DFT results

r²SCAN+rVV10 predicts that the etch reaction NiCl2(s) + HCOOH(g) → NiCl(HCOO)(g) + HCl(g) of NiCl2 bulk [R-3m] has an overall reaction energy, normalised to the number of atoms removed of 2.84 eV.